1. ordered Ge0.25Si0.75O2 (C2/m, monoclinic), biaxially strained by +1.6% in the (001) plane: rigid-ion Morse (force field) elastic strain energy 7.947 meV atom⁻¹, average of the two in-plane principal stresses (tension taken as positive) 9.069 GPa
2. Mg3B5C (Amm2, orthorhombic), biaxially strained by +1.2% in the (010) plane: PET-OMAD-S (machine-learned potential) elastic strain energy 3.128 meV atom⁻¹, average of the two in-plane principal stresses (tension taken as positive) 4.423 GPa
3. WMoSe4 (P-6m2), +2.4% biaxial strain in the (0001) plane, other dimensions held: PET-MAD-S 1.6+D3(BJ) (machine-learned potential) elastic strain energy 14.82 meV atom⁻¹, average of the two in-plane principal stresses (tension taken as positive) 4.588 GPa
4. ordered SnW0.5Mo0.5S4 (Pmm2, orthorhombic), (100)-plane biaxial strain: -4.5%, cell clamped out of plane: r2SCAN+rVV10 (remark: doubtful: it includes the strain energy of another functional's geometry) elastic strain energy -2.821 meV atom⁻¹
5. ordered Mg0.75Zn0.25O (Pmmm, orthorhombic), -2% uniaxial deformation along [100]: rigid-ion Morse (force field) elastic strain energy 3.246 meV atom⁻¹, uniaxial stress (+ tensile, − compressive) -5.605 GPa
6. barium triselenide (BaSe3) (P-421m, tetragonal), biaxially strained by +2.25% in the (001) plane: WC elastic strain energy 5.708 meV atom⁻¹, average of the two in-plane principal stresses (tension taken as positive) 1.623 GPa
7. TiMo6Al (Pm-3), +1.5% uniaxial strain along [111]: PET-OMat-S (machine-learned potential) elastic strain energy 2.362 meV atom⁻¹, uniaxial stress (+ tensile, − compressive) 3.304 GPa
8. AlInCdO4 (R3m, rhombohedral), (0001)-plane biaxial strain: +1.5%, cell clamped out of plane: LAK elastic strain energy 5.201 meV atom⁻¹, average of the two in-plane principal stresses (tension taken as positive) 4.721 GPa
9. PdPtSi (P3m1, trigonal), sheared by +3% between the [1-100] and [0001] axes: MACE-MPA-0 (machine-learned potential) elastic strain energy 3.408 meV atom⁻¹, σ_shear 2.340 GPa
10. ordered Mg0.25Zn0.75S0.75Te0.25 (P3m1, trigonal), +1.5% uniaxial deformation along [11-20]: DFT (PBEsol) elastic strain energy 1.091 meV atom⁻¹, uniaxial stress (+ tensile, − compressive) 1.047 GPa
11. Zn2CaP2 (P-3m1, trigonal), -2% uniaxial deformation along [0001]: DFT (PBEsol) elastic strain energy 2.868 meV atom⁻¹, uniaxial stress (+ tensile, − compressive) -2.360 GPa
12. SnSi2 (Cm, monoclinic), +3.6% uniaxial deformation along [100]: PET-OMat-S (machine-learned potential) elastic strain energy 9.404 meV atom⁻¹, uniaxial stress (+ tensile, − compressive) 3.341 GPa